Simulation summary

PBE0 gives orthorhombic Rb2CaSnCl5Br in Amm2 (remark: doubtful: it includes the strain energy of another functional's geometry) an energy of mixing from Rb2Ca2Cl5Br and Rb2Sn2Cl5Br in the Cmmm structure of 8.503 meV/atom.